Simulation summary

## H2S adsorbed on bare α-quartz SiO2(0001), closed by siloxane bridges, coverage 0.70 per nm², intact
HSE06-D3//r²SCAN+rVV10 results
remark: not checked against measurements
energy of adsorption, negative when adsorption is favorable: -0.23 eV

## SiH3Cl adsorbed on amorphous Al2O3 with 7.2 OH per nm², coverage 0.90 per nm², intact
ωB97M-V//r²SCAN+rVV10 results
remark: not checked against measurements; one small patch, and a learned potential made the glass; the surface is metastable, as it has a lower form; a bond of the surface opens
energy of adsorption, negative when adsorption is favorable: -1.10 eV